{"compound": "Ga3Au6Sr2", "space_group": "No. 167", "method": "r2SCAN meta-GGA", "Au-site Vzz [×10²¹ V/m²]": 21.3, "gold electric field gradient (EFG) asymmetry parameter": 0.64}
{"compound": "Ga3IrY3", "space_group": "No. 12", "system": "Mössbauer signal from 193Ir nuclei", "method": "r2SCAN meta-GGA", "nuclear quadrupole splitting of Ir [mm/s]": -3.36, "Ir-site Vzz [×10²¹ V/m²]": -20.7, "iridium electric field gradient (EFG) asymmetry parameter": 0.57}
{"compound": "La12ScMg3", "space_group": "P4/mmm", "method": "r2SCAN meta-GGA", "Sc-site Vzz [×10²¹ V/m²]": -0.47, "magnitude of the Sc quadrupole coupling constant [MHz]": 2.48, "position of the highest-frequency peak in the scandium NQR spectrum [MHz]": 0.532}
{"compound": "brannerite-type ZnV2O6", "space_group": "C2/m", "system": "Si on V's site, in the growth that favours it most", "method": "r²SCAN with HSE06 band edges", "formation energy in the +2 charge state with the Fermi level at the valence band maximum [eV]": 0.36, "formation energy in the 0 charge state with the Fermi level at the valence band maximum [eV]": 2.64, "formation energy in the -1 charge state with the Fermi level at the valence band maximum [eV]": 3.93}